Computed values

Crystal & Symmetry & Case & Method & Remark & Result \\
\hline
(112)-oriented La2Ni4AgGe3 surface & P-4m2 & - & the study of adsorption in HSE06+D4 (starting from r²SCAN's structures) & - & E_ads(H) from HSE06+D4 -0.59 eV; CO adsorption energy (HSE06+D4) -1.71 eV; HSE06-D4 adsorption energy of H relative to that of CO 1.12 eV \\
(011)-oriented Ni3B surface & Pnma & - & the study of adsorption in HSE06+D4 (starting from r²SCAN's structures) & - & E_ads(H) from HSE06+D4 -0.81 eV; E_ads(S) from HSE06+D4 -2.17 eV; HSE06-D4 adsorption energy of H relative to that of S 1.37 eV \\
Cu2SnSeS2 & Cmc21 & (100) surface & the study of adsorption in HSE06+D4 (starting from r²SCAN+rVV10's structures) & at this coverage & E_ads(H) from HSE06+D4 0.62 eV \\
(0001)-oriented Mg3Nb6O11 surface & P-3m1 & - & the study of adsorption in HSE06+D4 (starting from r²SCAN's structures) & - & E_ads(H) from HSE06+D4 -0.85 eV \\
(001)-oriented Ti2CuSb3 surface & P-4m2 & - & the study of adsorption in HSE06+D4 (starting from r²SCAN's structures) & - & E_ads(H) from HSE06+D4 -0.11 eV \\
(100)-oriented B1 SrO surface & - & slab: large & the study of adsorption in HSE06+D4 (starting from r²SCAN's structures) & at this coverage & E_ads(H) from HSE06+D4 0.614 eV \\
(110)-oriented In2SnSe surface & I-42d & - & the study of adsorption in HSE06+D4 (starting from r²SCAN+rVV10's structures) & - & E_ads(H) from HSE06+D4 0.48 eV \\
Sr3Ga2O6 & C2/m & (001) surface & the study of adsorption in HSE06+D4 (starting from r²SCAN's structures) & at this coverage & E_ads(H) from HSE06+D4 0.666 eV \\